Simulation summary

ordered Al$_{0.5}$In$_{0.5}$OCl (space group #25) was studied in r²SCAN+D4 (remark: doubtful: it includes the strain energy of another functional's geometry), where its energy of mixing ΔE$_{mix}$ (reference states: InOCl and AlOCl, both in space group Pmmn) equals 96.26 meV per atom.